Crystal  Space group  Case  Method  Remark  Result
amorphous HfO$_2$ surface with an OH density of 6.7 nm⁻²  -  reaction C6H5S* + H* → PhSH at a full inhibitor layer of benzenethiol (bound by PhSH + OH* → C6H5S* + H2O; 4.2 per nm²), 1.19 nm² cell  transition-state theory on optB88-vdW//r2SCAN+rVV10  r2SCAN+rVV10 missed its lab check on layers' densities and losses; one patch of a glass that a learned potential made  Arrhenius activation energy for the forward reaction (250 °C) 0.37 eV; log10 of the forward reaction rate constant in s⁻¹, T = 250 °C 9.4; log10(k$_{rev}$/s⁻¹) at 250 °C 9.9; E$_A$ (Arrhenius) for volatile product desorption at 250 °C 1.24 eV; common logarithm of k$_{des}$ in s⁻¹ for the volatile product at 250 °C 6.1
SiHMe3 adsorbed on α-quartz SiO2(0001) with 9.7 geminal silanols per nm²  -  coverage 0.70 per nm², intact  r2SCAN+rVV10  -  minimum non-bonding separation of adsorbate H from surface Si 3.04 Å
heavily selenium-doped InAs (F-43m, 1.1×10²¹ dopant atoms/cm³ on 6.25% of the arsenic sites)  -  periodic array of neutral dopants, at the undoped r2SCAN+rVV10 lattice, no spin-orbit coupling  r²SCAN  not checked against measurements; the sampled k-points may miss some valleys  electron Fermi energy referenced to the conduction band edge 1.441 eV
reaction Ir(MeCp)(chd)* → Ir(cyclo[C(CH2)CHCHCHCH])(chd)* + H* on Ir(111) precovered with 3.7 NH per nm²  -  1.61 nm² cell, chd: 1,3-cyclohexadiene  harmonic transition-state theory on r2SCAN+rVV10//rev-vdW-DF2  the same calculation in rev-vdW-DF2 missed its lab check on clean surfaces' barriers; the search may have missed a lower arrangement of the layer; may be too fast, as any rise to the separated fragments isn't counted  lg(k$_{fwd}$/s⁻¹) at 200 °C 3.0; lg(k$_{fwd}$/s⁻¹) at 300 °C 4.7; lg(k$_{fwd}$/s⁻¹) at 400 °C 5.9
orthorhombic GeAsSe  Pnna, No. 52  point defect Cl$_\text{Se}$  r2SCAN+rVV10 with HSE06 band edges  a charge may not be stable; this method missed its lab check on levels  ZPL position for hole capture by a center of charge 0 1.44 eV; relaxation energy for hole capture in charge state 0 0.55 eV; mean phonon energy ħω for hole capture at q = 0 15 meV; lower bound on the electron–phonon coupling strength (Huang–Rhys S) for hole capture at defect charge 0 35.5; classical barrier for nonradiative hole capture in charge state 0 0.36 eV; FWHM at room temperature of the luminescence from hole capture by a centre of charge 0 0.40 eV
the gas-phase dissociative electron attachment e⁻ + AlCl(PH3) → AlCl⁻ + PH3  -  -  CCSD(T)//ωB97X-D3(BJ)  not checked against measurements  thermodynamic threshold energy at 0 K -0.07 eV
complex formation equilibrium CH$_4$N$_2$S + [Cu(H$_2$O)$_6$]²⁺ ⇌ [Cu(CH$_4$N$_2$S)(H$_2$O)$_5$]²⁺ + H$_2$O in aqueous medium  -  ligand, in any protonation state: thiourea  PBE0-D3(BJ)/SMD//B3LYP-D4 with 12 explicit outer waters  the same calculation in ωB97M-V/SMD missed its lab check; the method's mean absolute error on like measurements is 2.2 log units; a structure keeps a stray imaginary mode  common logarithm of the equilibrium binding constant at 25 °C 3.9
the gas-phase dissociative ionization e⁻ + Cr(CO)4 → Cr(CO)3 + CO⁺ + 2 e⁻  -  -  B2GP-PLYP-D3(BJ)//ωB97X-D3(BJ)  this method's mean absolute error is over its lab check's limit; the double hybrid and the other functionals disagree; a ground state's spin is unsure  thermodynamic threshold energy at 0 K 16.90 eV
the reaction MoH2(cyclo[C(CHCH3)CHCHCHCH])(EtCp)* → MoH2(EtCp)* + cyclo[C(CHCH3)CHCHCHCH]* on Mo(110)  -  -  r2SCAN+rVV10//rev-vdW-DF2  this method puts whole depositions too far uphill  reaction energy relative to isolated adsorbed species, without coadsorbate interactions -0.33 eV
hydroxylated monoclinic ZrO$_2$($\bar{1}$11) with 4.5 bridging OH nm⁻²  -  reaction RuCpEt(CO)2 → Ru(C5H5)Et(CO)* + CO (RuCpEt(CO)2 = dicarbonyl(cyclopentadienyl)(ethyl)ruthenium), 1.33 nm² cell  rev-vdW-DF2//r2SCAN+rVV10  not checked against measurements  reaction energy from the separated reactants to the adsorbed products 0.18 eV; reaction energy from the separated reactants to the separated products 0.63 eV; energy required to desorb the gaseous product 0.45 eV
the reaction Ru(PhEt)(chd)(g) + 2 H2(g) → Ru(s) + C6H6(g) + 4 C2H4(g)  -  PhEt: ethylbenzene, chd: 1,3-cyclohexadiene  ωB97M(2) with measured sublimation enthalpies  the same calculation in ωB97M-V missed its lab check  reaction enthalpy at 298 K 1.54 eV
otherwise unpassivated GaN(11$\bar{2}$0) surface  -  reaction H2(g) + CH3* → H* + CH4(g) (exchange with a surface group; the molecule's H atom bonds to the surface group's C atom, and the rest of the molecule stays on the surface) at a surface Ga atom, a neighbouring N bears H, 1.14 nm² cell  transition-state theory on RPBE//r2SCAN+rVV10  not checked against measurements  log₁₀ of the rate of crossing the barrier from the gas, per free site, in s⁻¹, at p = 1 Torr and T = 700 °C -4.2; log₁₀ of the rate of crossing the barrier from the gas, per free site, in s⁻¹, at p = 1 Torr and T = 900 °C -3.0; log₁₀ of the rate of crossing the barrier from the gas, per free site, in s⁻¹, at p = 1 Torr and T = 1100 °C -2.0
low-density amorphous InGaZnO$_4$ (5.53 g/cm³)  -  Ga atom (neighbours O at 1.76, 1.77 and 1.80 Å; nearest metal Ga at 2.94 Å; 2.39 Å from the defect) at an O vacancy (charge +2; the missing O was bonded to 1 In, 1 Ga and 2 Zn; nearest metals Ga at 2.4 Å, In at 2.5 Å, Zn at 2.5 Å, Zn at 2.8 Å and Ga at 3.2 Å)  HSE06 on r2SCAN geometries  such values missed their lab check; a learned potential made the glass  ⁷¹Ga C_Q 66.1 MHz; η (EFG) 0.20
RhAl  Pm-3m  (210) surface, outer planes as cut: Al/Rh/Al/Rh at depths of 0.0/0.7/1.3/2.0 Å  optB88-vdW//rev-vdW-DF2  not checked against measurements  workfunction 4.31 eV
TiI4 adsorbed on the hydroxylated α-Al2O3 (0001) surface (15.3 bridging OH nm⁻²)  -  coverage 0.73 × 10¹⁴ cm⁻², molecular state  ωB97M-V//r2SCAN+rVV10  not checked against measurements  adsorption energy, defined as E(adsorbate/surface) − E(surface) − E(free adsorbate) -1.89 eV
pristine tungsten (110) substrate  -  O atom (in CO; bonded to C, and to W of the surface) of the adsorbed product of the step CoCp(CO)2 → Co(C5H5)(CO)* + CO*, coverage 0.88 per nm²  r2SCAN on r2SCAN+rVV10 geometries  the product may have lower forms  ground-state partial charge on O from Bader analysis -1.17 e; Bader atomic charge q(O) in the core-hole final state, hole charge counted -0.77 e; Bader electrons gained by the adsorbate upon core-hole creation (overestimates the charge transfer) 0.91
the Ti adatom on Al-terminated Cmmm Al2Ti(110)  -  ideal cut, lowest-energy termination, with the a axis shorter than b  RPBE  the same calculation in r2SCAN missed its lab check on pure metals' adatoms; its lowest form is Ti on Al's site plus Al adatom; a lower path may exist; may not be converged with the cell's size; uses lower magnetic states in which it wasn't relaxed; this ideal face wouldn't be stable in equilibrium  diffusion barrier E$_m$ perpendicular to [001] 1.52 eV; E$_a$ of diffusion ⊥ [001], formation energy included, stoichiometric crystal at 300 °C 2.19 eV; transition-state energy relative to the unreconstructed defect for migration perpendicular to [001] 1.33 eV
gaseous GaMeEt  -  name: ethyl(methyl)gallium  binary-encounter-Bethe (BEB) theory on Hartree-Fock orbitals with an ωB97M-V threshold  not checked against measurements  maximum total electron-impact ionization cross section 12.1 Å²; electron ionization (EI) cross-section peak energy 70 eV
the Σ55 (9-52)[11-2] symmetric tilt grain boundary in bcc Ta  -  -  r²SCAN  not checked against measurements; may depend on the cell's size  ideal work of separation 4.29 J m⁻²
defect-free Zn-O bonding site near the interface of an a-SiO$_2$ film on a-InGaZnO$_4$ (model 2)  -  0.1 Å into the amorphous SiO2 from interface 1, total charge 0, reaction: Zn-O + H2O → Zn-OH + H-O  RPBE  one path at one site in one model; no saddle lies above both ends; not checked against measurements  reverse barrier 0.72 eV
interface between two C11b MoSi$_2$(110) slabs with an interlayer of 2.8 F atoms per nm²  -  listed from the bottom up, close-packed rows parallel  r2SCAN + Landauer transport  this method missed its lab check on sharp joins of pure metals; an idealized interface; sensitive to the cell, as the crystal has few channels  spin-up channel area-specific resistance 88.4 fΩ m²; spin-resolved specific resistance (spin down) 219 fΩ m²
interstitial H near the interface of SiO$_2$ on Si$_{0.75}$Ge$_{0.25}$(001) strained to Si  -  2.0 Å into the amorphous SiO2 from interface 2, bonded to 1 O at charge +1, bonded to 1 H at charge -1  HISS  one site in one model; the defect moves or rebonds away from this site; its depth differs with its charge; the same calculation in HSE06 missed its lab check  U_eff (q = 0) 0.10 eV
wurtzite AlN alloyed with Mg and Ti at 16.7% and 16.7% of the cation sites, respectively  -  (0001) film at 0% biaxial strain, one quasi-random Al32Mg8Ti8N48 cell, single domain  LDA  not checked against measurements  C11 325 GPa; C12 145 GPa; C13 127 GPa; C33 241 GPa; C44 97 GPa
Si–O bond cleavage in Si(OH)$_2$F-OSiH$_3$ (a cluster model of SiO$_2$) by H$_2$O$_2$ in aqueous solution with the reagent's O–O bond left intact  -  3 further explicit waters, etchant at 1 mol/L, associative path  r2SCAN-D4/SMD//B3LYP-D4  this method missed its lab check  Δ‡G at 25 °C (greatest increase from the reactants or any preceding local minimum) 70.4 kJ mol⁻¹; log10 of the Eyring rate constant per bond (s⁻¹) at 25 °C and 1 M etchant 0.5